DFT results

* Cd2Zn3Se3Te2 [R3m]: HSE formation energy from the elements -0.70 eV per atom
* NbAl3 [R-3m]: PET-OMAD-S (machine-learned potential) K_0 112 GPa
* Ba2GeO4 [I4/mmm]: sX-LDA calculated band gap E_g 3.96 eV
* CoRu3Sn8 [P422]: BEEF-vdW formation energy from the elements -0.08 eV per atom
* MgGaAlSeS2Te [P1], +1.6% biaxial strain in the (001) plane: GGA-PBEsol average volume per atom 25.1 Å³ per atom
* CsPbO6I [P312], under 10 GPa pressure: GGA-PBEsol lowest zone-center optical phonon frequency (negative if imaginary) 46.04 cm⁻¹, average high-frequency dielectric constant 3.861, static refractive index n(0) averaged over directions 1.965
* InGaSe3 [Cmc21]: rVV10 average volume per atom 26.8 Å³ per atom
* Nb3Ni2 [I4/mmm]: PET-OMat-S (machine-learned potential) average volume per atom 15.2 Å³ per atom
* LiCuHfBr6 [R3]: OFR2 (remark: doubtful: the cell isn't fully relaxed) average electron effective mass 1.56 m₀
* Li5Cu3 [P4/mmm]: GGA-PBEsol K_0 37 GPa
* Sr3As2 [P-3m1]: HSE calculated E_g (direct) 1.427 eV
* TiSi2C3 [P3m1], -0.5% biaxial strain in the (10-10) plane: GGA-PBEsol calculated E_g (direct) 1.246 eV
* monoclinic InNbO4, applied [100]–[010] shear of +3%: HSE calculated E_g (direct) 5.057 eV, E(ε) − E(0) 1.920 meV/atom, shear stress 1.722 GPa
* CdGaAsS [R3m]: r²SCAN average volume per atom 23.9 Å³ per atom
* Ca2HfZrSbP3 [Pm], +1% equibiaxial strain in (001): HSE03+SOC average volume per atom 23.0 Å³ per atom
* CaGaInS4 [P4/nbm]: r²SCAN average electron effective mass 0.42 m₀